Relaxed structures from a DFT study of an adlayer of OH on Al/Cu-terminated η2-CuAl(001) (axes b < c < a)

They can include metastable forms and reference structures, such as a clean host or a free molecule. Learned potentials proposed many of the starting structures, and made any amorphous part.

A slab (Al60Cu55H13O13), relaxed in rev-vdW-DF2 with the first 80 atoms held:
141
Lattice="11.861 0 0 -5.7262 10.3872 0 0 0 27.5" pbc="T T F"
Al 3.222 1.439 6
Cu 5.719 1.651 6.026
Al -0.295 3.516 6
Cu 2.202 3.728 6.026
Al 8.048 5.594 6
Cu -1.315 5.806 6.026
Al 4.531 7.671 6
Cu 7.028 7.883 6.026
Al 1.013 9.749 6
Cu 3.511 9.961 6.026
Al 8.217 1.863 6.053
Al 4.699 3.94 6.053
Al 1.182 6.018 6.053
Al -2.335 8.095 6.053
Al 6.008 10.173 6.053
Cu 1.074 1.818 7.314
Cu 9.417 3.895 7.314
Cu 5.9 5.973 7.314
Cu 2.382 8.05 7.314
Cu -1.135 10.128 7.314
Cu 10.333 1.429 7.399
Cu 6.815 3.507 7.399
Cu 3.298 5.584 7.399
Cu -0.219 7.662 7.399
Cu -3.737 9.739 7.399
Al 5.745 1.694 8.638
Al 2.228 3.772 8.638
Al -1.29 5.849 8.638
Al 7.054 7.926 8.638
Al 3.536 10.004 8.638
Al 2.954 0.985 8.86
Al -0.563 3.063 8.86
Al 7.78 5.14 8.86
Al 4.263 7.217 8.86
Al 0.745 9.295 8.86
Al 0.163 0.276 9.083
Al 8.507 2.353 9.083
Al 4.989 4.431 9.083
Al 1.472 6.508 9.083
Al -2.046 8.586 9.083
Cu 7.436 0.541 10.321
Cu 3.919 2.618 10.321
Cu 0.401 4.696 10.321
Cu -3.116 6.773 10.321
Cu 5.227 8.851 10.321
Cu 4.834 0.152 10.406
Cu 1.317 2.229 10.406
Cu -2.201 4.307 10.406
Cu 6.143 6.384 10.406
Cu 2.625 8.462 10.406
Al 9.552 0.107 11.668
Cu 0.189 0.319 11.694
Al 2.686 0.531 11.72
Al 6.035 2.185 11.668
Cu 8.532 2.397 11.694
Al -0.832 2.608 11.72
Al 2.517 4.262 11.668
Cu 5.015 4.474 11.694
Al 7.512 4.686 11.72
Al -1 6.34 11.668
Cu 1.497 6.551 11.694
Al 3.995 6.763 11.72
Al -4.518 8.417 11.668
Cu -2.02 8.629 11.694
Al 0.477 8.841 11.72
Cu 7.404 0.486 12.982
Cu 3.886 2.564 12.982
Cu 0.369 4.641 12.982
Cu -3.148 6.718 12.982
Cu 5.195 8.796 12.982
Cu 4.802 0.097 13.067
Cu 1.284 2.175 13.067
Cu -2.233 4.252 13.067
Cu 6.111 6.33 13.067
Cu 2.593 8.407 13.067
Al 0.214 0.362 14.305
Al 8.557 2.44 14.305
Al 5.04 4.517 14.305
Al 1.523 6.595 14.305
Al -1.995 8.672 14.305
Al 5.774 1.775 14.521
Al 2.266 3.834 14.486
Al 7.107 7.953 14.54
Al -0.538 3.059 14.65
Al -1.287 5.861 14.591
Al 7.784 5.174 14.721
Al 4.325 7.171 14.7
Al 0.713 9.308 14.665
Al 2.956 1.022 14.751
Al 3.441 9.774 14.909
Cu 7.649 0.993 16.013
Cu 10.22 1.283 15.968
Cu 0.62 5.059 15.986
Cu 3.188 5.415 16.027
Cu -0.27 7.506 16.003
Cu -3.785 9.586 15.998
Cu 4.09 2.968 16.111
Cu 6.662 3.414 16.055
Cu -2.819 7.189 16.123
Cu 5.544 9.231 16.091
Cu 3.721 7.738 16.933
Cu -0.543 3.212 17.107
Cu 7.895 5.266 17.146
Cu 0.941 9.445 17.058
Cu 3.033 1.034 17.279
Al 8.874 3.036 17.255
Al 1.921 3.362 17.341
Al 5.522 1.321 17.473
Al 5.118 4.85 17.541
Al -1.547 9.127 17.458
Al 7.06 7.893 17.586
Al 0.213 0.907 17.719
Al -1.367 5.532 17.735
Al 1.592 6.095 18.087
O 6.065 6.392 18.102
Al 9.029 0.495 18.218
O 2.733 7.326 18.651
O 1.619 0.739 18.833
O 10.712 0.229 18.884
O 8.559 2.156 18.863
O 2.041 4.452 18.928
O -2.789 5.563 18.898
O -0.06 6.279 18.888
O 6.032 1.778 19.136
H 7.547 2.116 19.085
H 6.097 6.322 19.083
H 2.428 8.185 19.055
O 2.161 9.807 19.093
O 4.933 4.286 19.219
H -0.43 7.166 19.191
O -4.447 8.444 19.238
O -1.514 8.556 19.185
H -4.069 10.18 19.152
H 5.598 2.639 19.397
H 4.005 4.283 19.518
H -3.553 8.171 19.537
H 1.419 4.179 19.631
H 9.033 4.857 19.571
H 5.218 9.998 19.603
H 1.492 10.295 19.611
H -1.35 9.256 19.84

A slab (Al60Cu55H13O13), relaxed in rev-vdW-DF2 with the first 80 atoms held:
141
Lattice="11.861 0 0 -5.7262 10.3872 0 0 0 27.5" pbc="T T F"
Al 3.222 1.439 6
Cu 5.719 1.651 6.026
Al -0.295 3.516 6
Cu 2.202 3.728 6.026
Al 8.048 5.594 6
Cu -1.315 5.806 6.026
Al 4.531 7.671 6
Cu 7.028 7.883 6.026
Al 1.013 9.749 6
Cu 3.511 9.961 6.026
Al 8.217 1.863 6.053
Al 4.699 3.94 6.053
Al 1.182 6.018 6.053
Al -2.335 8.095 6.053
Al 6.008 10.173 6.053
Cu 1.074 1.818 7.314
Cu 9.417 3.895 7.314
Cu 5.9 5.973 7.314
Cu 2.382 8.05 7.314
Cu -1.135 10.128 7.314
Cu 10.333 1.429 7.399
Cu 6.815 3.507 7.399
Cu 3.298 5.584 7.399
Cu -0.219 7.662 7.399
Cu -3.737 9.739 7.399
Al 5.745 1.694 8.638
Al 2.228 3.772 8.638
Al -1.29 5.849 8.638
Al 7.054 7.926 8.638
Al 3.536 10.004 8.638
Al 2.954 0.985 8.86
Al -0.563 3.063 8.86
Al 7.78 5.14 8.86
Al 4.263 7.217 8.86
Al 0.745 9.295 8.86
Al 0.163 0.276 9.083
Al 8.507 2.353 9.083
Al 4.989 4.431 9.083
Al 1.472 6.508 9.083
Al -2.046 8.586 9.083
Cu 7.436 0.541 10.321
Cu 3.919 2.618 10.321
Cu 0.401 4.696 10.321
Cu -3.116 6.773 10.321
Cu 5.227 8.851 10.321
Cu 4.834 0.152 10.406
Cu 1.317 2.229 10.406
Cu -2.201 4.307 10.406
Cu 6.143 6.384 10.406
Cu 2.625 8.462 10.406
Al 9.552 0.107 11.668
Cu 0.189 0.319 11.694
Al 2.686 0.531 11.72
Al 6.035 2.185 11.668
Cu 8.532 2.397 11.694
Al -0.832 2.608 11.72
Al 2.517 4.262 11.668
Cu 5.015 4.474 11.694
Al 7.512 4.686 11.72
Al -1 6.34 11.668
Cu 1.497 6.551 11.694
Al 3.995 6.763 11.72
Al -4.518 8.417 11.668
Cu -2.02 8.629 11.694
Al 0.477 8.841 11.72
Cu 7.404 0.486 12.982
Cu 3.886 2.564 12.982
Cu 0.369 4.641 12.982
Cu -3.148 6.718 12.982
Cu 5.195 8.796 12.982
Cu 4.802 0.097 13.067
Cu 1.284 2.175 13.067
Cu -2.233 4.252 13.067
Cu 6.111 6.33 13.067
Cu 2.593 8.407 13.067
Al 0.214 0.362 14.305
Al 8.557 2.44 14.305
Al 5.04 4.517 14.305
Al 1.523 6.595 14.305
Al -1.995 8.672 14.305
Al 5.792 1.763 14.513
Al 2.256 3.819 14.502
Al 7.09 7.982 14.516
Al -1.301 5.839 14.637
Al 3.497 9.963 14.649
Al 2.957 0.993 14.718
Al -0.544 3.06 14.655
Al 7.78 5.182 14.746
Al 4.291 7.216 14.707
Al 0.732 9.3 14.719
Cu 7.652 0.934 16.019
Cu 10.228 1.282 15.991
Cu 0.669 5.066 16.029
Cu 3.232 5.4 15.978
Cu -2.93 7.213 16.044
Cu 5.422 9.242 16.04
Cu -3.858 9.609 16.04
Cu 4.13 2.952 16.052
Cu 6.739 3.359 16.09
Cu -0.319 7.482 16.071
Cu -0.488 3.175 17.11
Cu 4.048 7.471 17.068
Cu 0.832 9.413 17.148
Cu 3.103 1.023 17.183
Cu 8.031 5.228 17.189
Al 8.931 2.985 17.351
Al 1.961 3.284 17.373
Al 5.552 1.313 17.459
Al 5.184 4.782 17.487
Al 6.835 7.918 17.529
Al -1.671 9.093 17.486
Al 0.397 0.876 17.715
Al -1.119 5.539 17.762
O 6.175 6.256 18.095
Al 9.315 0.381 18.179
Al 1.855 5.956 18.152
O -2.573 5.787 18.802
O 2.992 7.16 18.774
O 10.965 0.181 18.923
O 1.787 1.083 18.885
O 8.706 1.978 18.913
O 2.284 4.316 18.881
O 2.342 9.658 18.874
O 0.211 6.125 19.012
H 2.68 8.064 19.049
H 6.144 6.253 19.078
H -2.646 6.734 19.074
O 6.017 1.688 19.192
H 7.759 1.955 19.23
H 3.271 4.245 19.175
O 4.83 4.269 19.164
O 6.938 8.499 19.211
O -2.145 8.642 19.187
H 5.644 9.743 19.317
H 5.236 3.401 19.383
H 2.035 0.363 19.496
H -3.999 8.61 19.527
H 1.778 10.11 19.528
H -1.402 8.465 19.789
H 5.455 1.257 19.859
H 0.179 5.66 19.872

A slab (Al60Cu55H13O13), relaxed in rev-vdW-DF2 with the first 80 atoms held:
141
Lattice="11.861 0 0 -5.7262 10.3872 0 0 0 27.5" pbc="T T F"
Al 3.222 1.439 6
Cu 5.719 1.651 6.026
Al -0.295 3.516 6
Cu 2.202 3.728 6.026
Al 8.048 5.594 6
Cu -1.315 5.806 6.026
Al 4.531 7.671 6
Cu 7.028 7.883 6.026
Al 1.013 9.749 6
Cu 3.511 9.961 6.026
Al 8.217 1.863 6.053
Al 4.699 3.94 6.053
Al 1.182 6.018 6.053
Al -2.335 8.095 6.053
Al 6.008 10.173 6.053
Cu 1.074 1.818 7.314
Cu 9.417 3.895 7.314
Cu 5.9 5.973 7.314
Cu 2.382 8.05 7.314
Cu -1.135 10.128 7.314
Cu 10.333 1.429 7.399
Cu 6.815 3.507 7.399
Cu 3.298 5.584 7.399
Cu -0.219 7.662 7.399
Cu -3.737 9.739 7.399
Al 5.745 1.694 8.638
Al 2.228 3.772 8.638
Al -1.29 5.849 8.638
Al 7.054 7.926 8.638
Al 3.536 10.004 8.638
Al 2.954 0.985 8.86
Al -0.563 3.063 8.86
Al 7.78 5.14 8.86
Al 4.263 7.217 8.86
Al 0.745 9.295 8.86
Al 0.163 0.276 9.083
Al 8.507 2.353 9.083
Al 4.989 4.431 9.083
Al 1.472 6.508 9.083
Al -2.046 8.586 9.083
Cu 7.436 0.541 10.321
Cu 3.919 2.618 10.321
Cu 0.401 4.696 10.321
Cu -3.116 6.773 10.321
Cu 5.227 8.851 10.321
Cu 4.834 0.152 10.406
Cu 1.317 2.229 10.406
Cu -2.201 4.307 10.406
Cu 6.143 6.384 10.406
Cu 2.625 8.462 10.406
Al 9.552 0.107 11.668
Cu 0.189 0.319 11.694
Al 2.686 0.531 11.72
Al 6.035 2.185 11.668
Cu 8.532 2.397 11.694
Al -0.832 2.608 11.72
Al 2.517 4.262 11.668
Cu 5.015 4.474 11.694
Al 7.512 4.686 11.72
Al -1 6.34 11.668
Cu 1.497 6.551 11.694
Al 3.995 6.763 11.72
Al -4.518 8.417 11.668
Cu -2.02 8.629 11.694
Al 0.477 8.841 11.72
Cu 7.404 0.486 12.982
Cu 3.886 2.564 12.982
Cu 0.369 4.641 12.982
Cu -3.148 6.718 12.982
Cu 5.195 8.796 12.982
Cu 4.802 0.097 13.067
Cu 1.284 2.175 13.067
Cu -2.233 4.252 13.067
Cu 6.111 6.33 13.067
Cu 2.593 8.407 13.067
Al 0.214 0.362 14.305
Al 8.557 2.44 14.305
Al 5.04 4.517 14.305
Al 1.523 6.595 14.305
Al -1.995 8.672 14.305
Al 2.222 3.836 14.53
Al 7.118 7.983 14.509
Al 2.953 0.989 14.633
Al -1.274 5.899 14.562
Al 5.731 1.631 14.653
Al -0.559 3.085 14.676
Al 7.762 5.127 14.699
Al 4.318 7.219 14.704
Al 3.474 9.929 14.732
Al 0.757 9.301 14.754
Cu 4.113 3.023 15.935
Cu 10.291 1.26 16.019
Cu 6.734 3.297 16.022
Cu 3.174 5.52 15.982
Cu 5.522 9.187 16.008
Cu -3.789 9.601 16
Cu 7.695 0.972 16.12
Cu 0.613 5.065 16.055
Cu -2.972 7.127 16.133
Cu -0.375 7.548 16.121
Cu 2.913 1.226 17.026
Cu 3.716 7.882 16.978
Cu -0.526 3.222 17.13
Cu 8.013 5.103 17.099
Cu 1.151 9.258 17.178
Al 0.598 0.96 17.345
Al 2.009 3.475 17.428
Al 6.608 7.361 17.43
Al -1.389 5.537 17.537
Al 1.565 6.822 17.533
Al -1.842 9.024 17.543
Al 8.965 2.781 17.719
Al 5.991 1.411 17.917
Al 4.73 4.282 17.937
O 4.424 0.404 18.193
Al 4.349 10.348 18.179
O 5.615 5.864 18.326
O 3.09 4.193 18.816
O 11.76 0.171 18.881
O 5.671 2.977 18.904
O 6.761 0.147 18.953
O 8.158 3.934 18.962
O 6.882 8.095 19.042
O 3.747 8.85 18.965
O 9.229 1.369 19.05
H 6.442 9.629 19.054
H 4.303 0.245 19.158
H 6.564 3.35 19.186
H 2.648 5.019 19.198
H 5.914 6.01 19.249
H -4.002 8.235 19.231
O -2.287 8.54 19.183
H 7.656 0.344 19.289
O -1.409 5.897 19.286
O 1.593 6.338 19.274
H -1.969 7.63 19.415
H 8.78 4.454 19.517
H 4.451 8.407 19.479
H -0.511 5.899 19.676
H 9.624 1.644 19.9
H 1.878 7.069 19.85

A slab (Al60Cu55H13O13), relaxed in rev-vdW-DF2 with the first 80 atoms held:
141
Lattice="11.861 0 0 -5.7262 10.3872 0 0 0 27.5" pbc="T T F"
Al 3.222 1.439 6
Cu 5.719 1.651 6.026
Al -0.295 3.516 6
Cu 2.202 3.728 6.026
Al 8.048 5.594 6
Cu -1.315 5.806 6.026
Al 4.531 7.671 6
Cu 7.028 7.883 6.026
Al 1.013 9.749 6
Cu 3.511 9.961 6.026
Al 8.217 1.863 6.053
Al 4.699 3.94 6.053
Al 1.182 6.018 6.053
Al -2.335 8.095 6.053
Al 6.008 10.173 6.053
Cu 1.074 1.818 7.314
Cu 9.417 3.895 7.314
Cu 5.9 5.973 7.314
Cu 2.382 8.05 7.314
Cu -1.135 10.128 7.314
Cu 10.333 1.429 7.399
Cu 6.815 3.507 7.399
Cu 3.298 5.584 7.399
Cu -0.219 7.662 7.399
Cu -3.737 9.739 7.399
Al 5.745 1.694 8.638
Al 2.228 3.772 8.638
Al -1.29 5.849 8.638
Al 7.054 7.926 8.638
Al 3.536 10.004 8.638
Al 2.954 0.985 8.86
Al -0.563 3.063 8.86
Al 7.78 5.14 8.86
Al 4.263 7.217 8.86
Al 0.745 9.295 8.86
Al 0.163 0.276 9.083
Al 8.507 2.353 9.083
Al 4.989 4.431 9.083
Al 1.472 6.508 9.083
Al -2.046 8.586 9.083
Cu 7.436 0.541 10.321
Cu 3.919 2.618 10.321
Cu 0.401 4.696 10.321
Cu -3.116 6.773 10.321
Cu 5.227 8.851 10.321
Cu 4.834 0.152 10.406
Cu 1.317 2.229 10.406
Cu -2.201 4.307 10.406
Cu 6.143 6.384 10.406
Cu 2.625 8.462 10.406
Al 9.552 0.107 11.668
Cu 0.189 0.319 11.694
Al 2.686 0.531 11.72
Al 6.035 2.185 11.668
Cu 8.532 2.397 11.694
Al -0.832 2.608 11.72
Al 2.517 4.262 11.668
Cu 5.015 4.474 11.694
Al 7.512 4.686 11.72
Al -1 6.34 11.668
Cu 1.497 6.551 11.694
Al 3.995 6.763 11.72
Al -4.518 8.417 11.668
Cu -2.02 8.629 11.694
Al 0.477 8.841 11.72
Cu 7.404 0.486 12.982
Cu 3.886 2.564 12.982
Cu 0.369 4.641 12.982
Cu -3.148 6.718 12.982
Cu 5.195 8.796 12.982
Cu 4.802 0.097 13.067
Cu 1.284 2.175 13.067
Cu -2.233 4.252 13.067
Cu 6.111 6.33 13.067
Cu 2.593 8.407 13.067
Al 0.214 0.362 14.305
Al 8.557 2.44 14.305
Al 5.04 4.517 14.305
Al 1.523 6.595 14.305
Al -1.995 8.672 14.305
Al 2.228 3.826 14.534
Al 7.125 7.981 14.518
Al 2.957 0.991 14.647
Al 5.732 1.651 14.645
Al -1.289 5.898 14.57
Al -0.566 3.079 14.687
Al 7.763 5.135 14.707
Al 4.311 7.218 14.685
Al 0.77 9.304 14.748
Al 3.498 9.971 14.673
Cu 10.27 1.263 16.026
Cu 4.12 3.031 15.982
Cu 6.757 3.302 16.024
Cu 0.596 5.058 16.024
Cu 3.19 5.499 15.971
Cu 5.513 9.189 15.998
Cu -3.801 9.611 16.014
Cu 7.686 0.963 16.094
Cu -0.385 7.56 16.121
Cu -2.958 7.148 16.172
Cu 2.822 1.277 17.04
Cu 3.922 7.669 17.025
Cu 8.031 5.119 17.114
Cu -0.565 3.241 17.157
Cu 0.951 9.355 17.192
Al 0.53 0.942 17.383
Al 1.605 6.87 17.411
Al 1.959 3.516 17.468
Al 6.663 7.395 17.476
Al -1.371 5.557 17.576
Al -1.864 9.045 17.566
Al 8.931 2.79 17.734
Al 5.816 1.561 17.835
Al 4.636 4.415 17.966
Al 4.275 10.303 18.143
O 4.336 0.447 18.195
O 5.595 5.948 18.364
O 3.654 8.76 18.748
O 6.689 0.315 18.839
O 11.662 0.113 18.884
O 5.546 3.076 18.898
O 2.999 4.306 18.855
O 9.172 1.321 19.044
O 8.046 3.861 18.999
H 7.59 0.575 19.128
O 6.946 8.141 19.073
H 6.372 9.574 19.08
H 4.269 0.276 19.163
H 6.462 3.409 19.171
H 2.564 5.159 19.182
O 1.698 6.632 19.187
O -2.23 8.593 19.238
O -1.19 5.992 19.321
H 5.699 6.227 19.3
H -3.945 8.288 19.268
H 2.879 8.474 19.269
H -1.871 7.725 19.53
H 8.57 4.38 19.637
H 0.798 6.586 19.575
H 9.572 1.56 19.902
H -0.962 5.244 19.897

A slab (Al60Cu55H15O15), relaxed in rev-vdW-DF2 with the first 80 atoms held:
145
Lattice="11.861 0 0 -5.7262 10.3872 0 0 0 27.5" pbc="T T F"
Al 3.222 1.439 6
Cu 5.719 1.651 6.026
Al -0.295 3.516 6
Cu 2.202 3.728 6.026
Al 8.048 5.594 6
Cu -1.315 5.806 6.026
Al 4.531 7.671 6
Cu 7.028 7.883 6.026
Al 1.013 9.749 6
Cu 3.511 9.961 6.026
Al 8.217 1.863 6.053
Al 4.699 3.94 6.053
Al 1.182 6.018 6.053
Al -2.335 8.095 6.053
Al 6.008 10.173 6.053
Cu 1.074 1.818 7.314
Cu 9.417 3.895 7.314
Cu 5.9 5.973 7.314
Cu 2.382 8.05 7.314
Cu -1.135 10.128 7.314
Cu 10.333 1.429 7.399
Cu 6.815 3.507 7.399
Cu 3.298 5.584 7.399
Cu -0.219 7.662 7.399
Cu -3.737 9.739 7.399
Al 5.745 1.694 8.638
Al 2.228 3.772 8.638
Al -1.29 5.849 8.638
Al 7.054 7.926 8.638
Al 3.536 10.004 8.638
Al 2.954 0.985 8.86
Al -0.563 3.063 8.86
Al 7.78 5.14 8.86
Al 4.263 7.217 8.86
Al 0.745 9.295 8.86
Al 0.163 0.276 9.083
Al 8.507 2.353 9.083
Al 4.989 4.431 9.083
Al 1.472 6.508 9.083
Al -2.046 8.586 9.083
Cu 7.436 0.541 10.321
Cu 3.919 2.618 10.321
Cu 0.401 4.696 10.321
Cu -3.116 6.773 10.321
Cu 5.227 8.851 10.321
Cu 4.834 0.152 10.406
Cu 1.317 2.229 10.406
Cu -2.201 4.307 10.406
Cu 6.143 6.384 10.406
Cu 2.625 8.462 10.406
Al 9.552 0.107 11.668
Cu 0.189 0.319 11.694
Al 2.686 0.531 11.72
Al 6.035 2.185 11.668
Cu 8.532 2.397 11.694
Al -0.832 2.608 11.72
Al 2.517 4.262 11.668
Cu 5.015 4.474 11.694
Al 7.512 4.686 11.72
Al -1 6.34 11.668
Cu 1.497 6.551 11.694
Al 3.995 6.763 11.72
Al -4.518 8.417 11.668
Cu -2.02 8.629 11.694
Al 0.477 8.841 11.72
Cu 7.404 0.486 12.982
Cu 3.886 2.564 12.982
Cu 0.369 4.641 12.982
Cu -3.148 6.718 12.982
Cu 5.195 8.796 12.982
Cu 4.802 0.097 13.067
Cu 1.284 2.175 13.067
Cu -2.233 4.252 13.067
Cu 6.111 6.33 13.067
Cu 2.593 8.407 13.067
Al 0.214 0.362 14.305
Al 8.557 2.44 14.305
Al 5.04 4.517 14.305
Al 1.523 6.595 14.305
Al -1.995 8.672 14.305
Al 5.817 1.705 14.545
Al 3.587 10.09 14.528
Al 2.231 3.769 14.558
Al -1.314 5.869 14.585
Al 7.042 7.938 14.559
Al 2.961 1.021 14.747
Al -0.525 3.08 14.722
Al 7.751 5.152 14.694
Al 0.799 9.291 14.675
Al 4.272 7.296 14.863
Cu -3.797 9.583 15.946
Cu 4.116 2.926 15.995
Cu 0.616 5.133 16.01
Cu 3.225 5.405 15.967
Cu -0.34 7.537 15.975
Cu 5.47 9.245 16.013
Cu 10.295 1.323 16.062
Cu 6.637 3.363 16.052
Cu -2.89 7.179 16.122
Cu 7.724 0.898 16.177
Cu 3.078 8.887 16.6
Cu 7.761 5.257 17.1
Cu 0.696 9.47 17.096
Cu -0.704 3.468 17.154
Cu 2.928 1.069 17.332
Al 8.776 3.005 17.292
Al -1.706 9.152 17.426
Al 5.489 1.311 17.488
Al 5.081 4.809 17.534
Al 6.931 7.805 17.481
Al 2.033 4.023 17.649
Al -1.743 5.612 17.875
O 5.797 6.452 18.034
Al 1.026 6.655 17.999
Al -0.317 1.127 18.183
O 2.165 7.988 18.291
O 1.288 0.475 18.502
Al 8.538 0.486 18.581
O 2.636 2.688 18.659
H -4.463 9.895 18.819
O 8.414 2.289 18.991
O 1.807 5.28 18.998
O 8.69 5.59 19.027
H 5.836 6.434 19.016
O -0.529 6.507 18.984
O 10.278 0.104 19.053
O 7.214 8.386 19.138
H 2.081 8.573 19.109
O 5.87 1.831 19.159
H 1.978 2.263 19.249
H 7.402 2.308 19.189
O -0.192 2.635 19.208
O 4.921 4.317 19.241
O -1.863 8.71 19.196
H -0.989 7.369 19.276
H 5.479 2.731 19.362
H 4.03 4.038 19.516
H -3.732 8.211 19.453
H 8.568 4.85 19.648
H -1 2.875 19.694
H 1.271 4.996 19.764
H -1.65 9.436 19.807
O 2.047 9.998 19.92
H 4.701 10.096 19.933
H 1.18 10.363 20.17

A slab (Al60Cu55H15O15), relaxed in rev-vdW-DF2 with the first 80 atoms held:
145
Lattice="11.861 0 0 -5.7262 10.3872 0 0 0 27.5" pbc="T T F"
Al 3.222 1.439 6
Cu 5.719 1.651 6.026
Al -0.295 3.516 6
Cu 2.202 3.728 6.026
Al 8.048 5.594 6
Cu -1.315 5.806 6.026
Al 4.531 7.671 6
Cu 7.028 7.883 6.026
Al 1.013 9.749 6
Cu 3.511 9.961 6.026
Al 8.217 1.863 6.053
Al 4.699 3.94 6.053
Al 1.182 6.018 6.053
Al -2.335 8.095 6.053
Al 6.008 10.173 6.053
Cu 1.074 1.818 7.314
Cu 9.417 3.895 7.314
Cu 5.9 5.973 7.314
Cu 2.382 8.05 7.314
Cu -1.135 10.128 7.314
Cu 10.333 1.429 7.399
Cu 6.815 3.507 7.399
Cu 3.298 5.584 7.399
Cu -0.219 7.662 7.399
Cu -3.737 9.739 7.399
Al 5.745 1.694 8.638
Al 2.228 3.772 8.638
Al -1.29 5.849 8.638
Al 7.054 7.926 8.638
Al 3.536 10.004 8.638
Al 2.954 0.985 8.86
Al -0.563 3.063 8.86
Al 7.78 5.14 8.86
Al 4.263 7.217 8.86
Al 0.745 9.295 8.86
Al 0.163 0.276 9.083
Al 8.507 2.353 9.083
Al 4.989 4.431 9.083
Al 1.472 6.508 9.083
Al -2.046 8.586 9.083
Cu 7.436 0.541 10.321
Cu 3.919 2.618 10.321
Cu 0.401 4.696 10.321
Cu -3.116 6.773 10.321
Cu 5.227 8.851 10.321
Cu 4.834 0.152 10.406
Cu 1.317 2.229 10.406
Cu -2.201 4.307 10.406
Cu 6.143 6.384 10.406
Cu 2.625 8.462 10.406
Al 9.552 0.107 11.668
Cu 0.189 0.319 11.694
Al 2.686 0.531 11.72
Al 6.035 2.185 11.668
Cu 8.532 2.397 11.694
Al -0.832 2.608 11.72
Al 2.517 4.262 11.668
Cu 5.015 4.474 11.694
Al 7.512 4.686 11.72
Al -1 6.34 11.668
Cu 1.497 6.551 11.694
Al 3.995 6.763 11.72
Al -4.518 8.417 11.668
Cu -2.02 8.629 11.694
Al 0.477 8.841 11.72
Cu 7.404 0.486 12.982
Cu 3.886 2.564 12.982
Cu 0.369 4.641 12.982
Cu -3.148 6.718 12.982
Cu 5.195 8.796 12.982
Cu 4.802 0.097 13.067
Cu 1.284 2.175 13.067
Cu -2.233 4.252 13.067
Cu 6.111 6.33 13.067
Cu 2.593 8.407 13.067
Al 0.214 0.362 14.305
Al 8.557 2.44 14.305
Al 5.04 4.517 14.305
Al 1.523 6.595 14.305
Al -1.995 8.672 14.305
Al 5.769 1.719 14.515
Al -1.215 5.913 14.5
Al 2.237 3.791 14.608
Al 7.068 7.926 14.572
Al 3.547 10.038 14.577
Al 2.97 0.967 14.685
Al -0.559 3.094 14.727
Al 7.797 5.114 14.664
Al 4.271 7.25 14.686
Al 0.77 9.302 14.736
Cu 7.632 0.928 16.04
Cu 4.161 2.936 16.048
Cu 6.678 3.379 15.953
Cu 3.18 5.534 16.038
Cu -2.866 7.048 15.997
Cu 5.434 9.194 15.956
Cu 10.28 1.281 16.066
Cu 0.596 5.09 16.078
Cu -0.287 7.524 16.09
Cu -3.81 9.563 16.064
Cu 7.563 5.397 17.05
Cu 2.783 1.249 17.07
Cu -0.206 2.994 17.134
Cu 4.673 7.165 17.083
Cu 0.516 9.689 17.139
Al -1.49 5.55 17.474
Al 1.767 7.047 17.5
Al 0.362 0.445 17.622
Al 5.003 4.737 17.601
Al 2.36 3.814 17.652
Al 7.385 7.83 17.725
Al -1.917 8.844 17.653
Al 5.669 1.757 17.794
Al 8.538 2.436 17.78
Al 3.729 10.087 17.796
O 9.472 3.962 18.227
O 2.706 8.621 18.28
O 1.633 0.996 18.823
O 0.986 3.513 18.827
O 6.398 5.016 18.768
O 5.927 7.512 18.757
O -0.607 9.352 18.793
O 7.016 2.548 18.861
O 3.717 4.22 18.907
O -3.116 8.183 18.938
O 5.318 10.03 18.911
O 8.967 1.04 19.026
H 6.784 3.486 19.128
H 5.635 8.377 19.14
H 3.698 1.296 19.215
H 1.386 1.86 19.235
H -2.296 4.199 19.177
H 0.715 4.37 19.223
O -1.359 6.088 19.181
O 1.456 6.44 19.168
H 2.408 8.547 19.211
O 4.635 1.576 19.289
H 6.252 5.856 19.269
H -0.759 10.175 19.322
H 4.012 3.413 19.406
H -2.638 7.409 19.353
H -0.474 6.415 19.451
H 8.173 1.004 19.593
H 2.224 6.08 19.647
H 10.91 0.194 19.706
